Calculated properties

## amorphous indium hafnium zinc oxide (In:Hf:Zn = 3:1:2 in atomic ratio) with interstitial hydrogen, simulation cell of 145 atoms, sample ID 6
HSE06 (relaxed in HSE06) results
remark: a learned potential made the glass; not checked against measurements; the RPA puts such levels lower in energy
charge transition level ε(+1/-1) below the CBM using the lowest-energy site of each charge state (-1 state restricted to the hydride): -0.77 eV
E_C − ε(+1/-1) with each charge state at its lowest-energy site: -0.17 eV

## amorphous indium gallium oxide (1:2 In:Ga) with one O replaced by Cl, at an O site with original Ga–O bond lengths of 1.88, 1.94, 2.03 and 2.07 Å
HISS results
remark: a learned potential made the glass; not checked against measurements; one site in one model; one of its charges may have a lower form; includes a lasting rearrangement of the glass
(1+/1-) transition level below the conduction band: -0.40 eV

## O vacancy in amorphous In–Ga–Zn–O with a cation ratio In:Ga:Zn of 2:3:1, averaged over sites
HSE06 results
remark: a learned potential made the glass; not checked against measurements; the RPA puts such levels lower in energy; some of its traps are shallow in r2SCAN, and may ionise in a larger cell
(2+/0) transition level below the conduction band: -0.08 eV
energy of the conduction band minimum relative to the (+2/0) transition level, after any downhill hop at each charge: -0.20 eV

## interstitial O in amorphous In-Ga-Zn oxide (In:Ga:Zn = 5:1:6), at a site where it rests at charge 0 as a peroxide ion, with O bonded to Zn at 1.97 Å, Zn at 1.99 Å, and O bonded to In at 2.15 Å, In at 2.24 Å
r2SCAN results
remark: a learned potential made the glass; not checked against measurements, and a related check on crystals missed; a single hole may be bound too weakly; one site in one model; a lower form of another sort isn't counted
(0/1-) acceptor level below the conduction band: 0.05 eV

## interstitial O in amorphous In-Zn oxide (In:Zn = 5:1), at a site where it rests at charge 0 as a peroxide ion, with O bonded to In at 2.26 Å, In at 2.33 Å, and O bonded to Zn at 2.06 Å, In at 2.29 Å, In at 2.36 Å
HSE06 (relaxed in HSE06) results
remark: a learned potential made the glass; not checked against measurements, and a related check on crystals missed; one site in one model; includes a lasting rearrangement of the glass; a lower form of another sort isn't counted
(1-/2-) double acceptor level below the conduction band: 0.99 eV
(1-/2-) double acceptor level above the valence band: 0.85 eV

## an O vacancy in amorphous In-La oxide (In:La = 5:1), mean over 4 sites with 4 In around the O site
HSE06 results
remark: a learned potential made the glass; not checked against measurements; the RPA puts such levels lower in energy; some of its traps are shallow in r2SCAN, and may ionise in a larger cell; at some sites another trap is over 1 eV lower
(2+/0) transition level below the conduction band: -0.32 eV
energy of the conduction band minimum relative to the (+2/0) transition level, after any downhill hop at each charge: -0.52 eV
ε(+2/0) below the CBM, with both charge states at the same site: -0.01 eV

## alpha-quartz GeO2 (P3_121, No. 152), ruthenium interstitial defect (Ru_i)
HSE06 results
remark: a lower state may be missing; less sure for a partly filled d or f shell; a charge may not be stable; the host's gap may be too narrow; this method missed its lab check
(1+/0) donor level below the conduction band: 1.85 eV

## tungstenite (WS2) (P6_3/mmc, No. 194), rhodium dopant on a tungsten site (Rh_W)
HSE06 results
remark: less sure for a partly filled d or f shell; a charge may not be stable; a lower state may be missing
(1-/2-) double acceptor level below the conduction band: 0.06 eV

## self-trapped holes (a peroxide at charge +2) in amorphous InGaZnO4 (cooled at 270 K/ps), on atoms within a few Å of an O site at the VBM, initial bond lengths O–Zn 1.94, 1.99, 2.00 Å and O–In 2.22 Å
DD-PBE0 results
remark: a learned potential made the glass; not checked against measurements, and a related check on crystals missed; one site in one model
(2+/0) transition level below the conduction band: 1.69 eV
(2+/0) transition level above the valence band: 1.89 eV

## chlorine substituting for oxygen in amorphous indium gallium zinc oxide (In:Ga:Zn = 1:1:2), O site, original bond lengths In–O 2.04 Å, Zn–O 2.07 Å, Zn–O 2.10 Å, In–O 2.17 Å
HSE06 (relaxed in HSE06) results
remark: a learned potential made the glass; not checked against measurements; one site in one model; one of its charges may have a lower form; includes a lasting rearrangement of the glass
(1+/1-) transition level below the conduction band: -0.53 eV

## Cd_BV_N centre in freestanding single-layer hexagonal BN
rev-vdW-DF2 results
remark: the conduction band edge is a weakly bound state; such values missed their lab check
(0/1-) acceptor level below the conduction band: 0.35 eV

## tetragonal PbTiO3 (P4mm), interstitial H
HSE06 results
remark: a lower state may be missing; a charge may not be stable; the host's gap is unsure
(1+/0) donor level below the conduction band: 0.34 eV
(0/1-) acceptor level below the conduction band: 0.13 eV